Computed values

crystal  space group  case  method  total spin-up minus spin-down population of the Hf atoms [electrons]  total spin-up minus spin-down population of the O atoms [electrons]  total spin-up minus spin-down population of the S atoms [electrons]  total spin-up minus spin-down population of the Ta atoms [electrons]
monoclinic hafnium oxide  P21/c, no. 14  pair made of S at the O position and Ta at the Hf position (S_O–Ta_Hf), charge -1, spin 1, on the O site with 3 Hf at a mean 2.08 Å, about C1 symmetry  PBEsol on HSE06 geometries  0.35  0.55  0.07  1.03